Computed values

gaseous CuH(dmap), name: (1-dimethylamino-2-propoxo)hydridocopper
functional: ωB97M-V//ωB97X-D3(BJ)
remark: not checked against measurements; the double hybrid and the other functionals disagree
vertical electron affinity EA_v: 1.15 eV
E(neutral) − E(anion) at the anion's equilibrium geometry: 2.30 eV

a-SiO2 slab with 4.1 surface OH per nm², reaction [C4H12NSi]* + Ru(PhEt)(Et-chd) → [C4H12NSi]Ru(PhEt)* + Et-chd (Ru(PhEt)(Et-chd) = (1-ethyl-1,4-cyclohexadiene)(ethylbenzene)ruthenium) at a full inhibitor layer of bis(dimethylamino)dimethylsilane (bound by SiMe2(NMe2)2 + H* → SiC4H12N* + C2H7N; 2.1 per nm²), lateral cell area 1.45 nm², under 10 Pa of gas
functional: transition-state theory on optB88-vdW//r²SCAN+rVV10
remark: not checked against measurements; a spectator ligand has slipped on or left its metal; from a constrained structure, not a true saddle; one patch of a glass that a learned potential made; the slab has a lower form; the true top may be higher; with estimated vibrations
lg(k/s⁻¹) for the reaction starting from the adsorbed state, 250 °C: -21.4

amorphous InGaZnO_x (In/Ga/Zn molar ratio 1/3/6), O atom (bonded to 1 In, 1 Ga and 1 Zn; 3.05 Å from the defect) at an O vacancy holding one H (charge +1; as H on metal; the missing O was bonded to 1 In and 2 Zn; nearest metals Zn at 1.9 Å, In at 2.1 Å, Zn at 2.4 Å, Zn at 3.0 Å and Zn at 3.0 Å)
functional: HSE06 on r²SCAN geometries
remark: such values missed their lab check; a learned potential made the glass
NQCC C_Q for ¹⁷O: 5.46 MHz

Br2 adsorbate on a hydroxylated monoclinic ZrO2(-111) surface with a bridging OH coverage of 4.5 per nm², undissociated, 0.75 molecules/nm²
functional: HSE06-D3//r²SCAN+rVV10
remark: not checked against measurements; a bond of the surface opens
adsorption energy (negative if bound): -0.90 eV

4H-silicon carbide, (v_C + Ge_Si) complex, 4H polytype, charge +1, spin 1/2, on the hexagonal site of Si and the quasi-cubic site of C, about Cs symmetry, nucleus: Si with 3 C at 1.84 to 1.89 Å, 3.27 Å from the atom with the most spin
functional: r²SCAN on HSE06 geometries
integrated spin magnetization in the atom's Voronoi volume: 0.125 electrons

the aqueous cleavage of the Si-N bond of Si(NH2)2F-NHSiH3 (a cluster model of silicon nitride) by water (helped by ethylenediamine), 3 further explicit waters, etchant at 1 mol/L, associative path
functional: r²SCAN-D4/SMD//B3LYP-D4
remark: this method missed its lab check; in ωB97M-V/SMD it lies below a neighboring minimum, so is no barrier from that side
ΔG(isolated reactants → Si–N cleavage TS4) at 25 °C: 11.9 kJ mol⁻¹

a-Si3N4 slab terminated by NH2 (4.3 nm⁻²) and NH (4.3 nm⁻²), reaction [C2H3O2]* + Hf(MeCp)2Me2 → Me* + [C2H3O2]Hf(MeCp)2Me (Hf(MeCp)2Me2 = dimethylbis(methylcyclopentadienyl)hafnium) at a full inhibitor layer of acetic acid (bound by AcOH + NH2* → C2H3O2* + NH3; 4.3 per nm²), less one molecule per cell,, lateral cell area 1.16 nm², under 10 Pa of gas
functional: transition-state theory on optB88-vdW//r²SCAN+rVV10
remark: not checked against measurements; its edge-sharing tetrahedra may be unusually reactive; one patch of a glass that a learned potential made; the slab has a lower form; with estimated vibrations
Arrhenius activation energy for product desorption into the gas phase at 250 °C: 0.97 eV
log10 k in s⁻¹ for the product desorption step at 250 °C: 9.9

structurally distorted (100)-oriented cubic TaN with a bare surface, C atom (bonded to H and 2 C, and to Ta of the surface) of intact adsorbed hexafluoroacetylacetone (enol), adsorption density 0.65 nm⁻²
functional: r²SCAN on r²SCAN+rVV10 geometries
remark: the thin slab distorts; the surface is metastable, as it has a lower form
atoms-in-molecules (AIM) charge on C in the ground state: -0.04 e
Bader charge of C with the core hole (hole charge included): -1.27 e
adsorbate's uptake of Bader electrons in response to core ionisation (overstates the charge transfer): 0.80

two-atom system of uncharged Mg and Rh in free space, lowest electronic state found, relative to the separated-atom limit
functional: scalar-relativistic LDA
remark: not checked against measurements
pair interaction energy at an interatomic distance of 1.8 Å: -0.089 eV
pair interaction energy at an interatomic distance of 2 Å: -1.732 eV
pair interaction energy at an interatomic distance of 2.2 Å: -2.253 eV

the gas-phase oxidative addition Rh(CH2CHCH2)(CO) + HCl → RhH(CH2CHCH2)Cl(CO)
functional: ωB97X-D3(BJ)
ΔrS(298 K, 1 bar): -142.2 J/(mol K)
ZPE correction to ΔH_rxn: 9.3 kJ mol⁻¹

Sc-doped layered hexagonal AlN (25% of cation sites, layers held flat), Al36Sc12N48 SQS supercell, one configuration, coherent with wurtzite (0001) at -3% biaxial strain
functional: r²SCAN+rVV10
remark: not checked against measurements
energy relative to the wurtzite film: 529.9 meV per formula unit

cubic Ir (iridium) (Fm-3m), O interstitial at the 1/2⟨110⟩ edge dislocation, b = 1/2⟨110⟩, line direction ⟨112⟩, slip plane (111), defect spacing of 9.4 Å along the line
functional: PBEsol
remark: the same calculation in r2SCAN missed its lab check in other metals
binding energy to the dislocation (positive = attractive): 2.13 eV